Simulation summary

With GW (G0W0 from PBEsol), we obtain for trigonal ScInN2 (P-3m1) a calculated band gap of 1.63 eV.
With HSE, we obtain for orthorhombic Cr2OSI2 (Pmm2) a magnetic moment of 1.00 μB/atom.
With GGA-PBEsol, we obtain for orthorhombic MgZnO2 (Pmm2) a lowest optical phonon at the zone centre (negative if imaginary) of 112.6 cm⁻¹ and a mean electronic relative permittivity of 4.157.
Calculations on cubic K2NaGaCl6 (Fm-3m) with GGA-PBEsol yield a calculated smallest direct gap of 2.805 eV.
With PET-OMAD-S (machine-learned potential), we obtain for monoclinic Si5C4Ge (Cm) a lowest optical phonon at the zone centre (negative if imaginary) of 133.9 cm⁻¹.
Calculations on cubic SiSn (Pm-3m) with r²SCAN yield a density of 5.835 g/cm³, a mean distance to the nearest neighbour of 3.005 Å, a lattice constant a of 3.470 Å and a shortest distance from Sn to another atom of 3.005 Å.
With r²SCAN, we obtain for tetragonal Co3ZnFe8O16 (P-4m2) a largest spin moment on one atom of 4.120 μB.
Calculations on monoclinic EuSrO2 (P2/m) with r²SCAN yield a density of states within about 0.4 eV of the Fermi level of 0.434 states/eV per atom, a spin polarisation near the Fermi level of 81.05 % and a largest spin moment on one atom of 6.662 μB.